Computed values

Compound  System  Theory  Remark  ³³S hfcc a_iso [MHz]  Dipolar part T of the ³³S hyperfine tensor (A∥ = A_iso + 2T) [MHz]
wurtzite aluminium nitride  S–Li complex (S_N–Li_Al), charge +2, spin 3/2, about C3v symmetry, nucleus: S with 3 Al at 2.27 Å and 1 Li at 2.30 Å, part of the defect, 2.98 Å from the atom with the most spin  DD-PBE0 on HSE06 geometries  the ground state is unsure; the isotropic part lacks core polarization  25.3  2.95